First-principles data

formula & symmetry & system & functional & work function [eV] & experimental value \\
\hline
ScIr2Al (110) surface & #225 & - & GGA-PBEsol & 4.42 & - \\
ScAg3 (100) surface & #139 & - & r²SCAN & 3.87 & - \\
OsBeGe (113) surface & #129 & - & r²SCAN & 4.80 & - \\
fluorite-type CuAl2 (210) surface & #225 & - & GGA-PBEsol & 4.31 & - \\
TbReCo & Cmcm & (010) surface & r²SCAN & 3.03 & - \\
Ti3Ge (221) surface & #63 & - & r²SCAN & 4.01 & - \\
Li3Hg (110) surface & #221 & - & r²SCAN & 2.66 & - \\
Mn3Ni2Zn (10-10) surface & #164 & - & r²SCAN & 3.89 & - \\
CsPd2P2 (103) surface & #139 & - & r²SCAN & 3.84 & - \\
Os4AlSi3 (110) surface & #123 & - & GGA-PBEsol & 5.12 & - \\
Ta6O (001) surface & #12 & - & r²SCAN & 4.59 & - \\
Zn4P6N12S (110) surface & #217 & - & r²SCAN & 6.43 & - \\
Ti2Be2C3 & P63/mmc & (0001) surface & r²SCAN & 3.46 & - \\
ScIr3B & Pm-3m & (210) surface & r²SCAN+rVV10 & 4.55 & - \\
W2IrAl2 (110) surface & #139 & - & r²SCAN & 5.03 & - \\
YZr2B6 (20-21) surface & #191 & - & r²SCAN & 3.33 & - \\
WTcSiP (110) surface & #25 & - & r²SCAN & 4.86 & - \\
Li6Pd5As & P2/m & (121) surface & r²SCAN & 4.11 & - \\
YTa2C3 (01-12) surface & #164 & - & r²SCAN & 3.36 & - \\
CaPd3O4 (211) surface & #223 & - & r²SCAN & 4.87 & - \\
DyPtAl (112) surface & #62 & - & r²SCAN & 3.86 & - \\
NiGa4Al5 (110) surface & #123 & spin polarisation off & r²SCAN & 4.42 & - \\
epsilon1-Cu3Ge (101) surface & #59 & - & r²SCAN & 4.56 & Cu3Ge (ε1, orthorhombic, Pmmn): work function 4.47 eV (film, epitaxial on c-plane sapphire, average, calibrated against HOPG, KPFM) \\
CrB-type YGe (010) surface & - & - & r²SCAN & 2.48 & - \\